{"compound": "NaLaO₂", "space_group": "R-3m, #166", "method": "r2SCAN meta-GGA", "formation energy [eV per atom]": -2.82}
{"compound": "Zr₅In₇Ga₅Sn₃", "space_group": "F222, #22", "method": "r2SCAN meta-GGA", "formation energy [eV per atom]": -0.38}
{"compound": "Co₃NiPt₅", "space_group": "I4mm, #107", "method": "r2SCAN meta-GGA", "formation energy [eV per atom]": -0.14}
{"compound": "HgIn₁₄Se₁₄", "space_group": "R3, #146", "method": "GGA-PBEsol", "formation energy [eV per atom]": -0.43}
{"compound": "CdSiN2", "space_group": "Pna21", "method": "r2SCAN meta-GGA", "formation energy [eV per atom]": -0.73}
{"compound": "Bi3Mn3O11", "space_group": "Pn-3", "method": "r2SCAN meta-GGA", "formation energy [eV per atom]": -1.69}
{"compound": "Sr8Pd", "space_group": "Fm-3m", "method": "GGA-PBEsol", "formation energy [eV per atom]": -0.16}
{"compound": "PrFe₄As₁₂", "space_group": "Im-3, #204", "method": "r2SCAN meta-GGA", "formation energy [eV per atom]": -0.30}
{"compound": "HgMo₄S₈", "space_group": "Cmc2₁, #36", "method": "r2SCAN meta-GGA", "formation energy [eV per atom]": -0.88}
{"compound": "La₁₂Mo₁₁ReON₃₅", "space_group": "P1, #1", "method": "HSEsol", "formation energy [eV per atom]": -0.99}
{"compound": "BP", "space_group": "P6₃mc, #186", "method": "r2SCAN meta-GGA", "formation energy [eV per atom]": -0.48, "experiment": "BP (cubic, F-43m): formation enthalpy -29 kcal/mol (295 K, from violet phosphorus)"}
{"compound": "MgAl₂O₄", "space_group": "P2/c, #13", "method": "r2SCAN meta-GGA", "formation energy [eV per atom]": -3.23, "experiment": "MgAl2O4 (spinel, Fd-3m): formation enthalpy -2300.3 kJ/mol (298 K, assessed for consistency with phase equilibria)"}